RbF3 [P212121] was studied in r2SCAN, where its formation enthalpy equals -1.56 eV per atom. RbLaPuBr6 [P-31c] was studied in r2SCAN+U, where its formation enthalpy equals -2.09 eV per atom.